PtBiS (#198), (001) slab, 6.3-Å-thick slab; HSE; E_vac − E_CBM 4.19 eV
NaC (Immm), (010) surface, 8.1 Å film; r²SCAN; E_vac − E_CBM 1.83 eV
KLiTlSb (#160), (112̄0) slab, 7.1-Å-thick slab; GGA-PBEsol; E_vac − E_CBM 3.24 eV
Cs2PtF6 (P-3m1), (11-20) surface, 12.4 Å film; DFT-LDA; E_vac − E_CBM 4.24 eV
CdO (#223), (001) slab, 11.4-Å-thick slab; HSE; E_vac − E_CBM 4.93 eV
La₂NSeF (#12), (110) slab, 11.4-Å-thick slab; r²SCAN+SOC; E_vac − E_CBM 2.35 eV
CuB2C8N8, P substituting for N (site 1 of 3) in a sheet, 1 in 8; HSE12 (remark: doubtful); E_vac − E_CBM 3.36 eV
SrSnS₂ (#11), (010) slab, 10.4-Å-thick slab; PBEsol+D3(BJ); E_vac − E_CBM 2.98 eV
CsVSSe₂ (#2), (010) slab, 6.6-Å-thick slab; GGA-PBEsol; E_vac − E_CBM 3.73 eV
Tl₂HgSnTe₄ (#121), (100) slab, 4.2-Å-thick slab; HISS+SOC; E_vac − E_CBM 4.59 eV
Sr₃BeN₂O (#123), (110) slab, 5.3-Å-thick slab; HISS; E_vac − E_CBM 1.43 eV
BaBi₂O₆ (#162), (112̄0) slab, 5.6-Å-thick slab; GGA-PBEsol; E_vac − E_CBM 5.97 eV